| formula | symmetry | theory | remark | heat of formation [eV per atom] |
|---|---|---|---|---|
| Sc<sub>2</sub>InN | P6<sub>3</sub>/mmc, hexagonal | r²SCAN+SOC | doubtful: it includes the strain energy of another functional's geometry | -1.35 |